{"formula": "a-InGaZnO (In:Ga:Zn = 1:4:1)", "case": "O atom (bonded to 1 In and 2 Ga; 2.78 Å from the defect) at an O vacancy (charge 0; the missing O was bonded to 1 In and 2 Ga; nearest metals Ga at 1.3 Å, In at 1.9 Å, Ga at 2.0 Å, Zn at 3.3 Å and Ga at 3.4 Å)", "xc": "LAK on r²SCAN geometries", "remark": "such values missed their lab check; a learned potential made the glass; the sign means little, as η is near 1", "oxygen-17 quadrupolar coupling C_Q [MHz]": -3.37}